Compound & Symmetry & System & measured & Method & Remark & Heat of formation [eV per atom] \\
\hline
Y2FeAg & P4/mmm, no. 123 & - & - & PET-OMat-S (machine-learned potential) & - & -0.11 \\
Ti2Mn & I4/mmm, no. 139 & - & - & TPSS & - & -0.18 \\
ordered TiCoSi0.5Ge0.5 & P2_1/m, no. 11 & (2,2) superlattice & - & PBEsol & - & -0.79 \\
ordered Ba0.5Sr0.5Ag2Pd & C2/m, no. 12 & (2,2) superlattice & - & PBEsol & - & -0.27 \\
WPd4 & I4/m, no. 87 & - & - & BEEF-vdW & - & -0.05 \\
Sc2Rh4Ni2BC & P4/mmm, no. 123 & (2,2) superlattice & - & PBEsol & - & -0.58 \\
D023 titanium trialuminide & I4/mmm, no. 139 & - & TiAl3 (DO22, I4/mmm): formation enthalpy = -146.4 kJ/mol (298 K) & PBEsol & - & -0.42 \\
PtZnO2 & R-3m, no. 166 & - & - & r²SCAN & - & -0.94 \\
MgCdC3 & P2/m, no. 10 & (1,1) superlattice & - & WC & doubtful: it includes the strain energy of another functional's geometry & 0.62 \\
ScHfRuCo & P4mm, no. 99 & - & - & r²SCAN & - & -0.61 \\
Nb4Cr2IrRh & P4/mmm, no. 123 & (2,2) superlattice & - & MACE-MPA-0 (machine-learned potential) & - & -0.20 \\
Rh3Fe & P63/mmc & - & - & PBEsol & - & -0.02 \\